Calculated properties

HfZrO4 (Pmmn, no. 59), +2.4% (001) biaxial strain by rev-vdW-DF2 => calculated Eg 3.7 eV
PdNiGe2 (Pmn2_1, no. 31), -2.4% (010) biaxial strain by DFT (PBE) => calculated Eg 0.0 eV
SnPbZr2O6 (Pmm2), +1.5% uniaxial strain along [010], other dimensions held by HSE06@PBE => calculated Eg 2.5 eV
Ti2CGa MAX phase (P63/mmc) by DFT (PBE) => calculated Eg 0.0 eV
In4GaP3As2 (R3m), -2.4% biaxial strain in the (0001) plane by DFT (PBEsol) => calculated Eg 0.0 eV
Au2AsPO8 (C2, no. 5) by HSE06@PBE => calculated Eg 3.5 eV
HfSnO4 (Cmmm, no. 65), +3% (001) biaxial strain by HSE06@PBE => calculated Eg 3.9 eV
Sc2InBN4 (P2/m) by r2SCAN meta-GGA => calculated Eg 0.7 eV